tetragonal Ti3Co2 (space group P4/mmm) by DFT (r2SCAN) -> states at the Fermi level per eV per atom of its element (Ti 3d) 0.83, states at the Fermi level per eV per atom of its element (Co 3d) 0.23
Cr2Ni9Sb (space group P4/mmm) by DFT (r2SCAN) -> interband ε2 (3 eV) 15, interband ε2 (5 eV) 6.5